Simulation summary

Q: What does r2SCAN meta-GGA give for orthorhombic InGaSeTe [Ima2, No. 46] (-3.6% biaxial strain in the (001) plane)?
A: The cell parameter a is 6.695 Å, the lattice constant b is 7.704 Å, the cell length c is 8.802 Å, the ρ_calc is 5.722 g/cc, the average nearest-neighbor distance ⟨dNN⟩ is 2.786 Å and the minimum first-shell distance around Te is 2.812 Å.